Computed values

compound & system & theory & remark & IR intensity per cell with the field normal to the surface [km/mol] \\
\hline
hydroxylated α-cristobalite SiO2(101) (single silanols, 4.9 OH/nm²) & band of the antisymmetric deformation of CH3 bonded to Si (4 modes per cell) at the reacting site after the step O-H* + SiMe2(NMe2)2 → O-SiMe2(NMe2)* + HNMe2, cell area 1.6 nm² & r2SCAN+rVV10 & not checked against measurements; the product may have lower forms & 5.2 \\